First-principles data

compound, space group, system, theory, remark, result
amorphous In-Ga-Zn oxide (In:Ga:Zn = 1:4:1), -, "In atom (bonded to 5 O at 2.05 to 2.44 Å), defect-free, quenched sample 7", LAK on r²SCAN geometries, "such values missed their lab check, which had only other elements; a learned potential made the glass", C_Q(¹¹⁵In) -289 MHz
"Si0.5Ge0.5(100)-(2×1), with one Cl on each dimer atom", -, "Zn atom (in C2H5Zn; bonded to C, and to 2 Cl of the surface) of reacted ZnEt2 (split into C2H5ClZn (with Cl from the slab, on Cl) and C2H5 (on Ge)), coverage 0.82 per nm²", HSE06 ΔSCF on r²SCAN+rVV10 geometries, "its lab check passed, but had no case like this; one random arrangement of the alloy; its calibration, in a metal, may not carry over; other products may be lower", "Zn 2p3/2 BE (vs. E_vac of the adsorbate-free surface, one-point calibration to experiment) 1028.03 eV"
the third transition state in the aqueous cleavage of the Hf-O bond of HfF3-OSi(OH)3 (a cluster model of a silicate of Hf) by H2O2 (keeping its O-O bond), -, "3 further explicit waters, etchant at 1 mol/L, a path on which the metal first binds the new group; at this point: Hf-O breaks", ωB97M-V/SMD//B3LYP-D4, -, Hf-O WBO (bond to leaving group) 0.12
S-on-O substitution near the interface between an amorphous HfO2 overlayer and a MoS2 monolayer, -, "1.4 Å into the amorphous HfO2 from interface 2, at a site bonded to 3 Hf", r²SCAN+rVV10, one site in one model; a metastable level in HSE06; the glass itself may hold the carrier; includes a wider rearrangement of the stack; the same calculation in HSE06 missed its lab check, (+1/0) charge transition level above the VBM of monolayer MoS2 0.48 eV
dissociation of adsorbed Si3H8 into adsorbed SiH3SiH2SiH2 and H on CH2CHCH2-precovered Co/Si-terminated CoSi(100) (3.4 CH2CHCH2/nm²), -, 1.17 nm² cell, rev-vdW-DF2, "the layer rearranges into a higher form than its reference, and a lower one may exist", "breaking Si-H bond distance at the TS 2.30 Å; abs(ν_imag) at the TS, rigid slab 403 cm⁻¹; total net Bader charge of the adsorbed species in the TS geometry -0.13 e; ZPE(TS) − ZPE(reactant state) -0.06 eV"
W(110) (clean surface), -, "F atom (bonded to 2 W of the surface; one of 2 alike) of reacted SF4 (split into S (on W) and 4 × F (on W)), coverage 0.88 per nm²", RPBE ΔSCF on r²SCAN+rVV10 geometries, not checked against measurements; other products may be lower, "ΔE_B(F 1s) + Φ(adsorbate-free surface), relative to the average over 4 F bonded to S in gaseous SF4 -4.57 eV"
"otherwise clean Si(001)-2×1, strained by −1.5% in its plane", -, "reaction GeH3* → GeH2* + H* (decomposition of an adsorbed fragment; the group's H moves to a surface Si atom that is three or more bonds from its site, and its Ge atom bonds to a surface Si atom that is bonded to its site) at the two atoms of one dimer (Si-GeH3 and Si-H), 2.29 nm² cell", r²SCAN+rVV10, not checked against measurements, "reaction energy to the product, at the best site found -1.07 eV"
pre-reactive complex for the oxidative addition reaction Ru(CH2CHCH2)2 + HCl → RuH(CH2CHCH2)2Cl in the gas phase, -, singlet, ωB97X-D3(BJ), -, r(Cl–H) of the scissile bond 1.29 Å; MBO of the Cl–H bond that breaks in the reaction 0.94; Ru–Cl distance (bond formed in the reaction) 2.47 Å; MBO of the Ru–Cl bond that forms in the reaction 0.35; Ru–H distance (bond formed in the reaction) 3.09 Å; MBO of the Ru–H bond that forms in the reaction 0.00
Ru, P63/mmc, "C_i–P_Ru defect pair, 96-site supercell, 4.55 Å apart, sharing 1 host neighbour, C beside 6 Ru", DFT-r2SCAN, -, distance of the phosphorus atom from its nominal lattice position 0.19 Å
zinc-blende GaAs, -, "Pt(i) migration, path: the lowest for long-range travel, charge 0", DFT-HSE06, the same calculation in r2SCAN missed its lab check, "pressure derivative of the migration barrier, dE_m/dP -1.7 Å3; lowest slope of migration energy vs. tensile biaxial strain in the (001) plane among hop orientations 5 meV/%; maximum ∂E_m/∂ε_biax over orientations, (001) plane, tensile strain positive 17 meV/%; smallest signed change in migration barrier per unit tensile strain over all orientations, uniaxial stress along [110] -10 meV/%; maximum strain derivative of the migration barrier over orientations, uniaxial stress along [110] (tensile strain positive) 27 meV/%"
glassy ZrF4, -, "reaction Zr(PMe3)2* + 4 F* → Zr vacancy + ZrF4(PMe3)2(g) at a top Zr atom (originally bonded to 6 F), 1.39 nm² cell", HSE06-D3(BJ)//r²SCAN+rVV10, not checked against measurements; a state may be metastable; one site of one small amorphous model, energy cost of releasing the etch product from the surface into the gas phase 3.54 eV
"H-passivated Ge(100)-(2×1), each dimer atom bonded to one H", -, "reaction Ge-H* + MgCp2 → Ge-Mg(C5H5)* + CpH (ligand exchange on a hydrogen-ended surface), 1.28 nm² cell", r²SCAN+rVV10, not checked against measurements, "ΔE‡ (from the adsorbed state) 1.04 eV; ΔE_TS with reactants at infinite separation as reference 0.55 eV; ΔE‡_rev (adsorbed products) 0.62 eV; energetic span δE, max(E_j − E_i) with state j after state i, desorption included 1.04 eV"
Si3Ge (P-4m2) with N on 1.04% of the Si sites (3.8×10²⁰ cm⁻³), -, "ordered alloy, periodic array of neutral dopants, site beside 4 Si, at the undoped r2SCAN lattice, site symmetry m, no spin-orbit coupling", DFT-r2SCAN, "not checked against measurements; another form is close in energy, and other methods may prefer it", Γ→Z conduction valley energy at fraction 0.33 relative to the conduction band edge (undoped host) 0.189 eV
Pca21 HfO2 with N replacing 1.56% of the anions and F replacing 1.56% of the anions, -, "stress-free, Hf32O62NF cell, uniform polarization reversal with the polar and spacer layers swapping roles", r²SCAN+rVV10, another path to the same state is lower, volume per cation site (TS) 35.19 Å3; theoretical VBM–CBM gap (at the transition state) 4.86 eV
4H-SiC, -, "defect pair of substitutional germanium on the silicon site and substitutional magnesium on the silicon site, on the hexagonal site of Si and the quasi-cubic site of Si, net spin 1 μB at charge -1 and 0 μB at charge -2", HISS, the pair isn't bound at some charges; this method missed its lab check, ε(-/2-) − E_v 1.48 eV; E_c − ε(-/2-) 2.20 eV
Mg at the Rh(111)/TaN(0001) coincidence interface with Ta-terminated WC-type TaN, -, "substituting on the most compressed Rh site, one solute atom per 1.00 nm², matched at 16:13 surface cells, rotated by 13.9°, TaN strained by 1.5% and 1.5%", DFT-r2SCAN, "not checked against measurements; an idealized interface, with no sites tried inside the TaN", energy change on moving the solute from a substitutional site in bulk Rh to the segregation site 0.00 eV
SiO2 on Si(110), -, "Si atom (bonded to 1 O at 1.72 Å, 1 H at 1.73 Å and 3 Si at 2.32 to 2.36 Å; bonded to the added H; 1.2 Å into the Si from the interface) at interstitial H (charge -1; 2.6 Å into the Si from the interface) in a stack", HSE06 ΔSCF, atoms' shifts narrowly missed their lab check; one small model of the interface; the frozen core made Si's shifts 12% too large in test molecules, Si 2p BE shift (zero at the mean line inside defect-free Si) -0.24 eV
Al_Si defect near the interface of SiO2 with the polar faces of Al0.25Ga0.75N, -, "1.9 Å into the amorphous SiO2 from interface 2, the N face, (000-1), of Al0.25Ga0.75N against SiO2, at a site bonded to 1 N + 3 O, Fermi level at the VBM of Al0.25Ga0.75N, against fcc Al and Si", HISS, one site in one model; includes a wider rearrangement of the stack; a hybrid's energy for a metal is a doubtful reference; not checked against measurements, defect formation energy E_f for q = +1 -0.10 eV
amorphous SiO2 with 4.1 OH per nm², -, "those unreacted O-H bonds that were held in place (2 per cell) around the step O-H* + SiMe3(OEt) → O-SiMe2(OEt)* + CH4, 1.5 nm² cell", finite-field PBEsol, "not checked against measurements; one small patch, and a learned potential made the glass; the product may have lower forms; each bond is taken as a local mode", "summed IR stretch intensity (after the step, E ⊥ surface) 13 km/mol"
theta-Al2O3, -, "defect pair of substitutional magnesium on the aluminum site and substitutional magnesium on the aluminum site, in its lowest form at each charge", HSEsol, its two charges lie on unlike sites or axes; not checked against measurements, ε(+/0) − E_v 0.51 eV; pressure coefficient of the energy separation from the VBM up to the (+1/0) level -11 meV/GPa; pressure coefficient of the energy separation from the (+1/0) level up to the CBM 56 meV/GPa
vanadium silicide VSi2, P6222, "substrate-free layer, 1.07 nm thick, parallel to the (10-11) plane, 23 atomic layers, both faces Si-terminated and cut 0.60 Å above the next Si layer, 300 K, current along [1-210], by projection on atomic spheres", DFT-r2SCAN, "magnetic here, unlike the bulk, perhaps spuriously; functionals differ widely on its moments", fraction of the ballistic conductance carried by layer 1 from the top (Si) 0.8 %; fraction of the ballistic conductance carried by layer 2 from the top (Si) 1.4 %; fraction of the ballistic conductance carried by layer 3 from the top (Si) 1.3 %; relative contribution of atomic layer 4 from the top (vanadium and silicon) to the ballistic conductance 9.3 %; fraction of the ballistic conductance carried by layer 5 from the top (V) 7.8 %; relative contribution of atomic layer 6 from the top (vanadium and silicon) to the ballistic conductance 9.6 %
gaseous Ta(NEtMe), -, name: (ethylmethylamido)tantalum, binary-encounter-Bethe (BEB) theory on G0W0 levels//ωB97X-D3(BJ), not checked against measurements, Maxwellian electron-impact ionization rate coefficient at T_e = 2 eV 3.1e-15 m³/s; Maxwellian electron-impact ionization rate coefficient at T_e = 3 eV 1.3e-14 m³/s; Maxwellian electron-impact ionization rate coefficient at T_e = 5 eV 5.1e-14 m³/s; Maxwellian electron-impact ionization rate coefficient at T_e = 10 eV 1.8e-13 m³/s
amorphous indium gallium zinc oxide with an atomic ratio of In:Ga:Zn = 2:3:1, -, "O atom (bonded to 1 In and 2 Ga; 2.59 Å from the defect) at an O vacancy holding two H (charge +2; as one H on metal and a hydroxyl; the missing O was bonded to 1 In and 2 Ga; nearest metals Ga at 1.8 Å, In at 2.2 Å, Ga at 2.5 Å, Ga at 3.4 Å and Ga at 3.8 Å)", LAK on r²SCAN geometries, such values missed their lab check; a learned potential made the glass, NQCC C_Q for ¹⁷O 3.89 MHz
a 5-atom Mg cluster on bare InP(110), -, "lowest form found, unreacted with the surface", r²SCAN+rVV10, "this method missed its lab check; the intact adatom is only metastable; a larger cell may hold a lower, longer shape; the flat form isn't level", energy released per atom when isolated adatoms aggregate into the cluster (positive if exothermic) -0.04 eV